Calculated properties

nitrogen substituting for oxygen in amorphous InGaZnO4 with a low density of 4.75 g/cm³ was studied in hybrid DFT (HSE06) (remark: a learned potential made the glass; not checked against measurements, and a related check on crystals missed), where its σ of ε(+1/-1) over sites equals 0.19 eV and its standard deviation of ε(+1/-1) − E_VBM across sites equals 0.26 eV.